Calculated properties

We ran PBEsol on MnRb2Br2Cl2 [I4/mmm, No. 139] (superlattice with a 1 + 1 repeat) (remark: not the ground state) and found that its aggregate Young's modulus Y (VRH) is 23.98 GPa, its C11 is 41.22 GPa, its C12 is 14.01 GPa, its C13 is 11.33 GPa, its C33 is 35.75 GPa and its C44 is 4.95 GPa.
We ran PBEsol0 on B1 zinc monoxide (remark: doubtful: the result may have an error that comes from the set-up or the analysis) and found that its aggregate Young's modulus Y (VRH) is 213.0 GPa, its C11 is 255.1 GPa and its C12 is 129.9 GPa. Experimentally, ZnO (P63mc) has a Young's modulus of 123 GPa.